At the SOGGA level, the (11-20) surface of Mg2Zn3Se4Te (space group R3m) (4.1 Å film) shows an electron affinity of 3.3 eV.

According to DFT (r2SCAN), Be4Sn4P4BiSb3 (space group P1, no. 1) has a volume of 24 Å³ per atom.

At the DFT (PBEsol) level, MoCoRhCu (space group I-4m2, no. 119) (remark: doubtful: it relaxed to a cell whose proportions differ from the given one's by over 8%) shows a transverse speed of sound in a polycrystal of 3.109 km/s and an elastic Debye temperature of 447.1 K.

At the DFT (PBEsol) level, the (11-20) surface of Ti4SnC2P (space group P-6m2) (6.3 Å film) shows a density of states within about 0.2 eV of the Fermi level of 0.703 states/eV per atom.

According to r2SCAN+D4, ordered Mg0.5Cd0.5S0.5Se0.5(0 1 0) (space group Cm, no. 8) (4.2 Å thick) has an ionization potential of 6.5 eV.

According to DFT (PBEsol), FeCo4Ni8 (space group C2/m, no. 12) has a shortest distance between two atoms of 2.425 Å.

According to PET-MAD-S 1.6 (machine-learned potential), TiNbCAs (space group P-6m2) has a volume of 14 Å³ per atom.

According to MACE-MPA-0 (machine-learned potential), Hf substituting for Mn in MnGaGe (space group P4/nmm) (1 in 8) has a substitution energy of 0.1 eV.